{"formula": "Al5In3Se8", "sg": "Cm", "xc": "r2SCAN+D3(BJ)", "mean separation ⟨d⟩ between indium and its 4 closest neighbors [Å]": 2.659, "mean separation ⟨d⟩ between aluminum and its 4 closest neighbors [Å]": 2.487}
{"formula": "In3Ga2ScN6", "sg": "Pmm2, no. 25", "xc": "hybrid DFT (HSE06)", "mean separation ⟨d⟩ between indium and its 4 closest neighbors [Å]": 2.146}
{"formula": "Sc3InBi2O4", "sg": "Amm2, no. 38", "xc": "DFT (r2SCAN)", "mean separation ⟨d⟩ between indium and its 4 closest neighbors [Å]": 2.271}
{"formula": "AlInGa4Te3S3", "sg": "Cm, no. 8", "xc": "HSE06+D3", "mean separation ⟨d⟩ between indium and its 4 closest neighbors [Å]": 2.736, "mean separation ⟨d⟩ between aluminum and its 4 closest neighbors [Å]": 2.366}
{"formula": "AlIn5P2As3Sb", "sg": "Pm, no. 6", "xc": "DFT (r2SCAN)", "mean separation ⟨d⟩ between indium and its 4 closest neighbors [Å]": 2.648, "mean separation ⟨d⟩ between aluminum and its 4 closest neighbors [Å]": 2.470}
{"formula": "Al5InGa2Te4Se4", "sg": "Pm", "xc": "HSE06+D3", "mean separation ⟨d⟩ between indium and its 4 closest neighbors [Å]": 2.747, "mean separation ⟨d⟩ between aluminum and its 4 closest neighbors [Å]": 2.569}
{"formula": "AlInGa6Te6S2", "sg": "Cm, no. 8", "xc": "r2SCAN+D3(BJ)", "mean separation ⟨d⟩ between indium and its 4 closest neighbors [Å]": 2.611, "mean separation ⟨d⟩ between aluminum and its 4 closest neighbors [Å]": 2.399}
{"formula": "AlIn4GaP4As2", "sg": "Cm", "xc": "hybrid DFT (HSE06)", "mean separation ⟨d⟩ between indium and its 4 closest neighbors [Å]": 2.558, "mean separation ⟨d⟩ between aluminum and its 4 closest neighbors [Å]": 2.456}